{"formula": "Nb-Fe-Rh-Pt compound NbFeRhPt", "sg": "Pmmm, orthorhombic", "xc": "r2SCAN meta-GGA", "Nb local moment [Bohr magnetons]": -0.60, "Fe local moment [Bohr magnetons]": 2.74, "Rh local moment [Bohr magnetons]": 0.10, "Pt local moment [Bohr magnetons]": 0.05}
{"formula": "Ni2PtNpO8 (nickel platinum neptunium oxide)", "sg": "Cmmm, orthorhombic", "xc": "r2SCAN+U", "Ni local moment [Bohr magnetons]": 1.56, "Pt local moment [Bohr magnetons]": 0.12, "Np local moment [Bohr magnetons]": 1.12}
{"formula": "UCl3·6H2O", "sg": "P2/c, monoclinic", "xc": "r2SCAN+rVV10", "U local moment [Bohr magnetons]": 2.54}
{"formula": "Co-In compound Co5In", "sg": "Cmmm, orthorhombic", "xc": "r2SCAN meta-GGA", "In local moment [Bohr magnetons]": -0.04}
{"formula": "Cs3Ag2PuCl8 (cesium silver plutonium chloride)", "sg": "C2/m, monoclinic", "xc": "r2SCAN+U", "Pu local moment [Bohr magnetons]": 4.70}
{"formula": "Ba2VOF6", "sg": "Cc, monoclinic", "xc": "r2SCAN+U", "V local moment [Bohr magnetons]": 0.74, "O local moment [Bohr magnetons]": -0.10}
{"formula": "Fe-Co-Ga compound Fe14CoGa", "sg": "Cmmm, orthorhombic", "xc": "r2SCAN meta-GGA", "Co local moment [Bohr magnetons]": 1.96, "Ga local moment [Bohr magnetons]": -0.12}
{"formula": "KCeCdBr6 (potassium cerium cadmium bromide)", "sg": "P-31c, trigonal", "xc": "r2SCAN+U", "Ce local moment [Bohr magnetons]": 1.01}
{"formula": "LiPaTiSe4 (lithium protactinium titanium selenide)", "sg": "Imma, orthorhombic", "xc": "r2SCAN+rVV10", "Pa local moment [Bohr magnetons]": 0.60, "Ti local moment [Bohr magnetons]": 1.07}
{"formula": "PuZrN2Te", "sg": "P21/m", "xc": "r2SCAN meta-GGA", "Pu local moment [Bohr magnetons]": 3.67, "Te local moment [Bohr magnetons]": -0.08}
{"formula": "Y-Sc-Co-In compound Y3Sc3CoIn2", "sg": "P-62m, hexagonal", "xc": "r2SCAN meta-GGA", "Y local moment [Bohr magnetons]": 0.17, "Sc local moment [Bohr magnetons]": 0.05, "Co local moment [Bohr magnetons]": 0.69, "In local moment [Bohr magnetons]": -0.06}
{"formula": "CaV(BO3)2", "sg": "P-1, triclinic", "xc": "r2SCAN+U", "V local moment [Bohr magnetons]": 0.82}
{"formula": "Tl3PuCl6 (thallium plutonium chloride)", "sg": "P2_1/c, monoclinic", "xc": "r2SCAN+U", "Pu local moment [Bohr magnetons]": 4.72}
{"formula": "RbKCuF4 (rubidium potassium copper fluoride)", "sg": "Cmcm, orthorhombic", "xc": "r2SCAN meta-GGA", "Cu local moment [Bohr magnetons]": 0.77}
{"formula": "Rb2Np(PO4)2", "sg": "P-3", "xc": "r2SCAN+U", "Np local moment [Bohr magnetons]": 2.63}
{"formula": "NaLiYb2F8 (sodium lithium ytterbium fluoride)", "sg": "Cmcm, orthorhombic", "xc": "r2SCAN meta-GGA", "Yb local moment [Bohr magnetons]": 0.98}